Q: What does r2SCAN+rVV10 give for the reaction Ru(PhEt)(Et-chd) → Ru(PhEt)* + Et-chd (Ru(PhEt)(Et-chd) = (1-ethyl-1,4-cyclohexadiene)(ethylbenzene)ruthenium) on amorphous HfO2 with no terminating surface groups (1.19 nm² cell) (remark: this method missed its lab check on barriers; a lower path may exist; crowded by its periodic images; one patch of a glass that a learned potential made)?
A: The activation barrier (from the adsorbed state) is 1.59 eV and the transition-state energy (relative to the separated reactants) is -0.16 eV.